Simulation summary

| Formula | Space group | System | Method | Remark | Result |
|---|---|---|---|---|---|
| CaBiO3 | R3 | - | r2SCAN + spin-orbit coupling | The undoped crystal's own electrons and holes change the coefficient by 10 μV/K or more up to 10¹⁹ per cm³ at 900 K, and the second set's often at heavier doping and lower temperature too. Those values hang on the gap, and on giving electrons and holes the same relaxation time. r2SCAN usually makes a gap too narrow. HSE06 gives these bands a gap of 1.66 eV | intrinsic carrier concentration n_i at T = 600 K 7.7e+15 per cm³; intrinsic carrier concentration n_i at T = 900 K 5.1e+17 per cm³ |
| SrScO(AsO4) | C2/c | electrons | r2SCAN + spin-orbit coupling | - | 300 K Seebeck coefficient when doped to 1e+18 carriers per cubic centimeter -408 μV K⁻¹; 300 K Seebeck coefficient when doped to 1e+19 carriers per cubic centimeter -217 μV K⁻¹; 300 K Seebeck coefficient when doped to 1e+20 carriers per cubic centimeter -71 μV K⁻¹ |
| Cu3N | Pm-3m | holes | HSE06 + spin-orbit coupling | - | max. power factor/τ (Seebeck magnitude ≥ 100 μV/K, T = 300 K) 11 ×10¹⁰ W/(m K² s) |
| vanadium sulfide (V3S4) | C2/m | at 600 K | DFT-r2SCAN | - | cutoff frequency for 50% of the phonon heat transport 85 cm-1; cutoff frequency for 90% of the phonon heat transport 178 cm-1 |
| defect chalcopyrite HgAl2S4 | - | - | DFT-r2SCAN | - | first moment of the normalized mercury partial phonon density of states 59 cm-1; first moment of the normalized aluminum partial phonon density of states 329 cm-1; first moment of the normalized sulfur partial phonon density of states 256 cm-1 |
| BaGe2P2 | P42mc | - | DFT-r2SCAN | - | stiffness coefficient c11 113 GPa; stiffness coefficient c12 17.7 GPa; stiffness coefficient c13 30.8 GPa; stiffness coefficient c33 101 GPa; stiffness coefficient c44 34.8 GPa; stiffness coefficient c66 24.9 GPa |
| cesium strontium protactinium sulfide (Cs3Sr2PaS6) | C2/m | - | r2SCAN+rVV10 | - | rms displacement of Cs along the a axis at 298 K 0.152 Å; u_rms(Cs) along b at 298 K 0.144 Å; 298 K rms displacement ⟨u_c²⟩^(1/2) of cesium atoms 0.127 Å; rms displacement of Sr along the a axis at 298 K 0.096 Å; u_rms(Sr) along b at 298 K 0.096 Å; 298 K rms displacement ⟨u_c²⟩^(1/2) of strontium atoms 0.112 Å |
| normal spinel Mg2SnO4 | Fd-3m | holes | r2SCAN + spin-orbit coupling | - | 300 K Seebeck coefficient when doped to 1e+18 carriers per cubic centimeter 745 μV K⁻¹; 300 K Seebeck coefficient when doped to 1e+19 carriers per cubic centimeter 547 μV K⁻¹; 300 K Seebeck coefficient when doped to 1e+20 carriers per cubic centimeter 350 μV K⁻¹; 300 K Seebeck coefficient when doped to 1e+21 carriers per cubic centimeter 162 μV K⁻¹ |
| Bi2CoRuO8 | Cmmm | - | r2SCAN+U | - | rms displacement of Ru along the a axis at 298 K 0.054 Å; u_rms(Ru) along b at 298 K 0.059 Å; 298 K rms displacement ⟨u_c²⟩^(1/2) of ruthenium atoms 0.054 Å; rms displacement of O along the a axis at 298 K 0.088 Å; u_rms(O) along b at 298 K 0.094 Å; 298 K rms displacement ⟨u_c²⟩^(1/2) of oxygen atoms 0.071 Å |
| graţianite (Bi2MnS4) | - | - | DFT-r2SCAN | - | phonon cut-off frequency ν_max 304 cm-1; highest zone-centre LO frequency 304 cm-1 |
| Zn2TeS | P-4m2 | electrons | HSE06 + spin-orbit coupling | - | 600 K Seebeck coefficient when doped to 1e+18 carriers per cubic centimeter -367 μV K⁻¹; 600 K Seebeck coefficient when doped to 1e+19 carriers per cubic centimeter -182 μV K⁻¹; 600 K Seebeck coefficient when doped to 1e+20 carriers per cubic centimeter -59 μV K⁻¹ |
| half-Heusler TiPdSn | F-43m | - | r2SCAN + spin-orbit coupling | The undoped crystal's own electrons and holes change the coefficient by 10 μV/K or more up to 10¹⁹ per cm³ at 600 K and up to 10²⁰ at 900 K, and the second set's often at heavier doping and lower temperature too. Those values, of which some even have their sign reversed, hang on the gap, and on giving electrons and holes the same relaxation time. HSE06 gives these bands a gap of 0.71 eV | intrinsic carrier concentration n_i at T = 300 K 4e+15 per cm³; intrinsic carrier concentration n_i at T = 600 K 1.9e+18 per cm³; intrinsic carrier concentration n_i at T = 900 K 2.1e+19 per cm³ |